compound & symmetry & system & method & remark & result \\
\hline
Pt3 Rh1 & P4/mmm & under +2.4% of biaxial strain in the (001) plane & HSE06 & - & mean density of states in a window of roughly ±0.4 eV centred on E$_F$ 1.193 states/eV per atom \\
Cr1 Mo1 N4 Ta2 & P$\bar{6}$m2 & copper-on-chromium substitution (Cu$_{Cr}$), 1 in 4 & PBEsol & - & mean density of states in a window of roughly ±0.4 eV centred on E$_F$ 0.450 states/eV per atom; spin polarisation of the electronic states near the Fermi level 3.02 %; total magnetic moment per cell 2.553 μ_B; largest atomic spin magnetic moment 0.672 μ_B \\
As1 Pd3 Pt1 & C2/m & - & r2SCAN & - & mean density of states in a window of roughly ±0.4 eV centred on E$_F$ 0.478 states/eV per atom \\
Al1 Hf3 N1 & Cmcm & - & rev-vdW-DF2 & - & mean density of states in a window of roughly ±0.4 eV centred on E$_F$ 0.510 states/eV per atom \\
Cu1 Mg3 Y2 & R$\bar{3}$m & neutral copper monovacancy (V$_{Cu}$), 24-atom cell & HSE06 & - & mean density of states in a window of roughly ±0.4 eV centred on E$_F$ 0.693 states/eV per atom \\
Ru3CoRh2Al6 & Cmmm & Ir substituting for Co, 1 in 4 & r2SCAN & - & mean density of states in a window of roughly ±0.4 eV centred on E$_F$ 0.429 states/eV per atom \\
As5 P1 Sc6 & C2/m & selenium-on-arsenic substitution (Se$_{As}$) (site 3 of 3), 1 in 20 & PBEsol & - & mean density of states in a window of roughly ±0.4 eV centred on E$_F$ 0.157 states/eV per atom \\
Ga1 La2 Rh4 Sn3 & P$\bar{4}$m2 & neutral gallium-on-lanthanum antisite defect (Ga$_{La}$), 30-atom cell & PBEsol & - & mean density of states in a window of roughly ±0.4 eV centred on E$_F$ 0.571 states/eV per atom \\
H1 Pd3 Tl1 & Pm$\bar{3}$m & - & PBEsol & - & mean density of states in a window of roughly ±0.4 eV centred on E$_F$ 0.167 states/eV per atom \\
Ir2 Pt1 Zr1 & P4/mmm & neutral platinum-on-iridium antisite defect (Pt$_{Ir}$), 32-atom cell & HSE06 & - & mean density of states in a window of roughly ±0.4 eV centred on E$_F$ 0.364 states/eV per atom \\
Zr3GaN & Cmcm & O substituting for N, 1 in 6 & LDA & - & mean density of states in a window of roughly ±0.4 eV centred on E$_F$ 0.607 states/eV per atom \\
Eu1 Ni1 Si2 & Cmcm & calcium-on-europium substitution (Ca$_{Eu}$), 1 in 8 & PBEsol & not the ground state & mean density of states in a window of roughly ±0.4 eV centred on E$_F$ 1.636 states/eV per atom; spin polarisation of the electronic states near the Fermi level 74.19 %; total magnetic moment per cell 46.84 μ_B; largest atomic spin magnetic moment 6.584 μ_B \\